* zirconium(001) (Fm-3m), 6.8 Å thick film: PET-MAD-S 1.6 (machine-learned potential) surface energy γ 1.62 J m-2 [measured: Zr (α (hcp), P63/mmc): mean surface energy = 1.9 J/m²]
* Be₃Cu(001) (C2/m), 6.4 Å thick film: DFT (LDA) surface energy γ 2.42 J m-2
* WTiO₄(100) (I-4m2), 5.9 Å thick film: DFT (PBE) surface energy γ 1.18 J m-2
* Y₂CdZrO₆(001) (P2₁/c), 8.6 Å thick film: MACE-MPA-0 (machine-learned potential) surface energy γ 1.15 J m-2
* zinc blende niobium nitride(110), 8.4 Å thick film: DFT (PBE) surface energy γ 0.99 J m-2
* β-sodium disulfide(11-20) (P6₃/mmc), 11.3 Å thick film: DFT (PBE) surface energy γ 0.39 J m-2
* Li₃In(110) (Fm-3m), 7.0 Å thick film: DFT (r2SCAN) (remark: doubtful: it includes the strain energy of another functional's geometry) surface energy γ 0.67 J m-2
* NbSiC₂(11-20) (P6₃mc), 4.8 Å thick film: DFT (PBE) (remark: doubtful: it includes the strain energy of another functional's geometry) surface energy γ 1.70 J m-2
* Ni₂Cu₃(100) (C2/m), 10.8 Å thick film: DFT (PBEsol) surface energy γ 2.40 J m-2
* Cd₂ZnS₂Se(100) (I-4m2), 4.1 Å thick film: DFT (PBEsol) surface energy γ 0.34 J m-2
* RhTaO₄(110) (I4₁md), 9.5 Å thick film: revTPSS (remark: doubtful: it includes the strain energy of another functional's geometry) surface energy γ 1.39 J m-2
* TaSi₃C₄(11-20) (P3m1), 6.3 Å thick film: DFT (PBEsol) surface energy γ 2.28 J m-2